Simulation summary

1. BaSnF6 [R-3, No. 148]: DD-r2SCANH with spin-orbit coupling excess of the least direct gap over the band gap by DD-r2SCANH 0.03 eV
2. (001) CsNb3Se3 surface [P21/m, No. 11]: r2SCAN surface energy 0.15 J/m²
3. CaNpO4 [Cmmm, No. 65]: r2SCAN+U formation energy -3.17 eV per atom
4. DyNiCuSi2 [P4/nmm]: r2SCAN volume 15.0 Å³ per atom
5. CsAlSn4Ge [Fdd2], (111) surface: r2SCAN surface energy 0.47 J/m²
6. Hg(NH2)Cl [Pmma]: r2SCAN+rVV10 shear modulus 10 GPa, Young's modulus 28 GPa
7. ZnMnO2 [I-42d, No. 122]: r2SCAN+U highest vibration at Γ, without the longitudinal shift 530 cm⁻¹, share of the strongest infrared line in the strength of all 68 %, strength of the strongest infrared line 1374 km/mol per formula unit, strength per volume of all the infrared lines 40.52 km/mol per Å³, frequency of the strongest infrared line 391 cm⁻¹
8. (211) Rb2Sn2Te3 surface [I213, No. 199]: r2SCAN surface energy 0.17 J/m²